Simulation summary

PBEsol at r2SCAN's lattice run on diamond cubic Si, defect pair of the nitrogen interstitial and a substitutional germanium atom, charge 0, Cs symmetry (remark: further local modes may be missing) finished: average N–Si bond length (3 bonds of the defect N, 64-site supercell, single k-point) = 1.757 Å